Computed values

| compound | system | method | remark | result |
|---|---|---|---|---|
| α-cristobalite SiO2(101) surface with 4.9 single silanol groups per nm² | O atom (in C6H20GeHfN3O3; bonded to H and Ge; donating an H bond to N; one of 2 alike) of the adsorbed product of the step Ge-O-H* + Hf(NMe2)4 → Ge-O-Hf(NMe2)3* + HNMe2 (earlier: GeCl4 binds at O-H and loses Cl as HCl, then H2O replaces the grafted group's Cl with OH, releasing HCl (three times)), adsorbed at an areal density of 0.61/nm² | HSE06 ΔSCF on r2SCAN+rVV10 geometries | its lab check passed, but had no case like this; the product may have lower forms | core-level O 1s binding energy (from the vacuum level of the adsorbate-free surface, calibrated to one measured line) 537.19 eV; core-level O 1s binding-energy shift (relative to the substrate's own line) -0.76 eV |
| hydroxylated monoclinic HfO2(-111) surface (2.3 terminal OH/nm², 2.3 bridging OH/nm²) | surface O atom (bonded to 3 Hf, and to Hf of the adsorbate; 1.1 Å below the adsorbate-free surface's top heavy atom) beside the adsorbed product of the step O-H* + HfCp(NMe2)3 → O-Hf(C5H5)(NMe2)2* + HNMe2, adsorbed at an areal density of 0.76/nm² | r2SCAN ΔSCF on r2SCAN+rVV10 geometries | its lab check passed, but had no case like this; the product may have lower forms | core-level O 1s binding energy (from the vacuum level of the adsorbate-free surface, calibrated to one measured line) 535.15 eV; core-level O 1s binding-energy shift (relative to the substrate's own line) -0.05 eV; initial-state part of the O 1s shift (relative to the substrate's own line) -0.04 eV; final-state (screening) part of the O 1s shift (relative to the substrate's own line) -0.01 eV |
| bare α-Al2O3(0001) | surface O atom (bonded to 2 Al, and to Si of the adsorbate; 0.2 Å above the adsorbate-free surface's top heavy atom) beside reacted Si2H6 (split into H5Si2 (on O) and H (on Al)), coverage 0.73 per nm² | r2SCAN ΔSCF on r2SCAN+rVV10 geometries | its lab check passed, but had no case like this; other products may be lower | core-level O 1s binding energy (from the vacuum level of the adsorbate-free surface, calibrated to one measured line) 537.18 eV; core-level O 1s binding-energy shift (relative to the substrate's own line) 1.84 eV; initial-state part of the O 1s shift (relative to the substrate's own line) 1.76 eV; final-state (screening) part of the O 1s shift (relative to the substrate's own line) 0.08 eV |